DFT results

We ran r2SCAN+rVV10 on YCoB in P4/nmm and found that its monolayer thickness between outermost atomic centers is 4.44 Å, its lattice strain on going from bulk to free-standing monolayer is -0.4 %, its centre-to-centre layer separation in the crystal is 7.58 Å and its minimum interlayer atom–atom distance is 3.93 Å.
We ran r2SCAN+rVV10 on LaHCl₂ in R3m and found that its monolayer thickness between outermost atomic centers is 3.56 Å, its lattice strain on going from bulk to free-standing monolayer is 0.0 %, its centre-to-centre layer separation in the crystal is 6.41 Å and its minimum interlayer atom–atom distance is 3.69 Å.
We ran r2SCAN+rVV10 on Au₂SeS in Cm and found that its monolayer thickness between outermost atomic centers is 2.60 Å, its centre-to-centre layer separation in the crystal is 4.00 Å and its minimum interlayer atom–atom distance is 3.42 Å.
When niobium disulfide in Cmcm is calculated with r2SCAN+rVV10, the monolayer thickness between outermost atomic centers is 3.12 Å, the lattice strain on going from bulk to free-standing monolayer is 0.0 %, the centre-to-centre layer separation in the crystal is 6.07 Å and the minimum interlayer atom–atom distance is 3.52 Å.
When CrMo₂Te₆ in C2/m is calculated with r2SCAN+rVV10, the monolayer thickness between outermost atomic centers is 4.09 Å, the centre-to-centre layer separation in the crystal is 6.49 Å and the minimum interlayer atom–atom distance is 3.74 Å.
We ran r2SCAN+rVV10 on MnNb₂Te₆ in C2/m and found that its monolayer thickness between outermost atomic centers is 4.02 Å, its centre-to-centre layer separation in the crystal is 6.49 Å and its minimum interlayer atom–atom distance is 3.68 Å.
When C7H7BF3KO in Pca21 is calculated with r2SCAN+rVV10, the monolayer thickness between outermost atomic centers is 17.15 Å, the lattice strain on going from bulk to free-standing monolayer is 0.0 %, the centre-to-centre layer separation in the crystal is 16.91 Å and the minimum interlayer atom–atom distance is 2.41 Å.
When Ca₂LaZn₂Ge₂ in R3̄m is calculated with r2SCAN+rVV10, the monolayer thickness between outermost atomic centers is 8.34 Å, the lattice strain on going from bulk to free-standing monolayer is 0.2 %, the centre-to-centre layer separation in the crystal is 11.84 Å and the minimum interlayer atom–atom distance is 4.15 Å.
We ran r2SCAN+rVV10 on VSe2 in P-6m2 and found that its monolayer thickness between outermost atomic centers is 3.17 Å, its lattice strain on going from bulk to free-standing monolayer is -0.2 %, its centre-to-centre layer separation in the crystal is 6.39 Å and its minimum interlayer atom–atom distance is 3.75 Å.
We ran r2SCAN+rVV10 on AgBi₃ in Imm2 and found that its monolayer thickness between outermost atomic centers is 4.54 Å, its centre-to-centre layer separation in the crystal is 6.29 Å and its minimum interlayer atom–atom distance is 3.55 Å.
When GaSe in P63mc is calculated with r2SCAN+rVV10, the monolayer thickness between outermost atomic centers is 4.75 Å, the lattice strain on going from bulk to free-standing monolayer is 0.0 %, the centre-to-centre layer separation in the crystal is 8.04 Å and the minimum interlayer atom–atom distance is 3.94 Å.
When TiCl2F in Immm is calculated with r2SCAN+U+rVV10, the monolayer thickness between outermost atomic centers is 3.39 Å, the centre-to-centre layer separation in the crystal is 5.90 Å and the minimum interlayer atom–atom distance is 3.65 Å.
We ran r2SCAN+rVV10 on CdAlBr₄ in P1̄ and found that its monolayer thickness between outermost atomic centers is 6.20 Å, its centre-to-centre layer separation in the crystal is 9.49 Å and its minimum interlayer atom–atom distance is 3.93 Å.
We ran r2SCAN+rVV10 on silver iodide in P4/nmm and found that its monolayer thickness between outermost atomic centers is 3.82 Å, its lattice strain on going from bulk to free-standing monolayer is -1.1 %, its centre-to-centre layer separation in the crystal is 6.44 Å and its minimum interlayer atom–atom distance is 4.11 Å.
We ran r2SCAN+rVV10 on VMo2Te6 in C2/m and found that its monolayer thickness between outermost atomic centers is 4.07 Å, its centre-to-centre layer separation in the crystal is 6.80 Å and its minimum interlayer atom–atom distance is 3.90 Å.
When C20H12FeN8Pt in P-1 is calculated with r2SCAN+rVV10, the monolayer thickness between outermost atomic centers is 14.33 Å, the centre-to-centre layer separation in the crystal is 9.10 Å and the minimum interlayer atom–atom distance is 2.61 Å.
We ran r2SCAN+rVV10 on CrTeSe in P3m1 and found that its monolayer thickness between outermost atomic centers is 3.24 Å, its lattice strain on going from bulk to free-standing monolayer is -2.5 %, its centre-to-centre layer separation in the crystal is 6.16 Å and its minimum interlayer atom–atom distance is 3.73 Å.
We ran r2SCAN+rVV10 on GdBiO₂I₂ in P4mm and found that its monolayer thickness between outermost atomic centers is 6.08 Å, its lattice strain on going from bulk to free-standing monolayer is 0.0 %, its centre-to-centre layer separation in the crystal is 9.21 Å and its minimum interlayer atom–atom distance is 4.23 Å.
When potassium thiobenzoate in C2/c is calculated with r2SCAN+rVV10, the monolayer thickness between outermost atomic centers is 14.50 Å, the centre-to-centre layer separation in the crystal is 15.25 Å and the minimum interlayer atom–atom distance is 2.26 Å.
When GdPSe₂S₂ in P1̄ is calculated with r2SCAN+rVV10, the monolayer thickness between outermost atomic centers is 5.30 Å, the centre-to-centre layer separation in the crystal is 6.87 Å and the minimum interlayer atom–atom distance is 3.63 Å.
When Ir(SH)S in R3m is calculated with r2SCAN+rVV10, the monolayer thickness between outermost atomic centers is 3.62 Å, the lattice strain on going from bulk to free-standing monolayer is 0.0 %, the centre-to-centre layer separation in the crystal is 5.79 Å and the minimum interlayer atom–atom distance is 2.13 Å.
When GaPoCl in Pnnm is calculated with r2SCAN+rVV10, the monolayer thickness between outermost atomic centers is 5.16 Å, the centre-to-centre layer separation in the crystal is 7.16 Å and the minimum interlayer atom–atom distance is 3.53 Å.
When NiV₂S₆ in C2/m is calculated with r2SCAN+rVV10, the monolayer thickness between outermost atomic centers is 3.42 Å, the centre-to-centre layer separation in the crystal is 5.79 Å and the minimum interlayer atom–atom distance is 3.34 Å.
When indium(III) telluride in P3̄m1 is calculated with r2SCAN+rVV10, the monolayer thickness between outermost atomic centers is 6.99 Å, the lattice strain on going from bulk to free-standing monolayer is -0.8 %, the centre-to-centre layer separation in the crystal is 10.04 Å and the minimum interlayer atom–atom distance is 3.98 Å.